crystal & space group & functional & remark & result \\
\hline
K$_{3}$CsH$_{4}$O$_{4}$ & No. 1 & DFT-PBEsol & doubtful & hole mass (harmonic mean over directions) 2.594 m_e \\
AgInGeTe2S2 & C2 & DFT-PBEsol & - & hole mass (harmonic mean over directions) 0.236 m_e; shear modulus (Hill average) 14.57 GPa; Young's modulus (Hill average) 37.54 GPa; highest zone-centre vibration of the computed cell 350.9 cm⁻¹; energy of mixing from AgInGeS4 and AgInGeTe4 in the I-4 structure 11.84 meV/atom; Poisson's ratio (Hill average) 0.288 \\
MgNaAsO$_{4}$ & No. 82 & DFT-r2SCAN & doubtful & hole mass (harmonic mean over directions) 5.904 m_e \\
CaInO2Br & C2/m & DFT-PBEsol & doubtful & hole mass (harmonic mean over directions) 2.043 m_e \\
Cu$_{2}$Cs$_{2}$Cl$_{2}$IBr & No. 38 & r2SCAN+D4 & doubtful & hole mass (harmonic mean over directions) 3.502 m_e \\
ZnMgSeTe & No. 160 & PBEsol+D3 & - & hole mass (harmonic mean over directions) 0.249 m_e \\
Ga$_{3}$InTe$_{4}$I$_{4}$ & No. 1 & HSE06+D3(BJ) & - & hole mass (harmonic mean over directions) 0.384 m_e; shear modulus (Hill average) 10.89 GPa; Young's modulus (Hill average) 27.44 GPa; highest zone-centre vibration of the computed cell 258.8 cm⁻¹; energy of mixing from InTeI and GaTeI in the C2/m structure 5.004 meV/atom; Poisson's ratio (Hill average) 0.260 \\
HfPbSc$_{2}$O$_{6}$ & No. 146 & DFT-PBEsol & - & hole mass (harmonic mean over directions) 8.153 m_e \\
AuInTe2 & P1 & r2SCAN+D3(BJ) & doubtful & hole mass (harmonic mean over directions) 0.892 m_e \\
InAlK$_{2}$O$_{4}$ & No. 10 & MVS & doubtful & hole mass (harmonic mean over directions) 1.548 m_e \\
LiNa$_{3}$Cl$_{3}$Br & No. 123 & DFT-r2SCAN & - & hole mass (harmonic mean over directions) 1.252 m_e; highest zone-centre vibration of the computed cell 217.9 cm⁻¹ \\
GaYF$_{6}$ & No. 225 & DFT-r2SCAN & doubtful & hole mass (harmonic mean over directions) 3.885 m_e \\
KRbAl2Se4 & Pm & DFT-PBEsol & - & hole mass (harmonic mean over directions) 1.656 m_e \\
SnHfSi2O8 & P2/m & DFT (LDA) & - & hole mass (harmonic mean over directions) 1.458 m_e \\
GaAlS2 & P-6m2 & rVV10 & - & hole mass (harmonic mean over directions) 0.453 m_e; shear modulus (Hill average) 20.77 GPa; Young's modulus (Hill average) 52.33 GPa; elastic constant C11 108.5 GPa; elastic constant C12 30.24 GPa \\
Zn$_{2}$CdCs$_{2}$O$_{4}$ & No. 12 & DFT (LDA) & - & hole mass (harmonic mean over directions) 1.830 m_e \\
AlZnAsTe & No. 160 & DFT-PBEsol & - & hole mass (harmonic mean over directions) 0.206 m_e; shear modulus (Hill average) 31.04 GPa; Young's modulus (Hill average) 79.48 GPa; elastic constant C11 108.4 GPa; elastic constant C12 39.61 GPa \\
TlHF2 & R-3m & GLLB-SC & - & hole mass (harmonic mean over directions) 3.902 m_e \\
Zn$_{2}$Mg$_{2}$SeTe$_{3}$ & No. 115 & DFT-r2SCAN & - & hole mass (harmonic mean over directions) 0.378 m_e \\
AlSn3C3N & Pm & DFT (LDA) & - & hole mass (harmonic mean over directions) 0.424 m_e \\
Ba2Ga2Al2Se3S5 & P1 & DFT-r2SCAN & - & hole mass (harmonic mean over directions) 0.761 m_e; highest zone-centre vibration of the computed cell 467.4 cm⁻¹; energy of mixing from BaGaAlS4 and BaGaAlSe4 in the P4/nbm structure 5.525 meV/atom \\
Zn$_{3}$CdS$_{3}$Se & No. 25 & HLE17 & - & hole mass (harmonic mean over directions) 0.501 m_e \\
CdZn3S2Te2 & Pm & LMBJ & - & hole mass (harmonic mean over directions) 0.361 m_e \\
Pb5S3Te2 & C2/m & optB88-vdW & - & hole mass (harmonic mean over directions) 0.175 m_e \\